With HSE06, we obtain for Al2NP (Cm) a theoretical band gap Eg of 0.87 eV.
With HSE06, we obtain for ScIn3Bi2O4 (Amm2) a theoretical band gap Eg of 0.00 eV.
With r2SCAN, we obtain for Li2 Mg1 Na2 Te4 Zn1 (Cm) a theoretical band gap Eg of 1.68 eV.
With HISS, we obtain for a two-dimensional (2D) nanosheet of Mo3 S5 Te1 (Cm) (2 layers thick) a theoretical band gap Eg of 1.35 eV.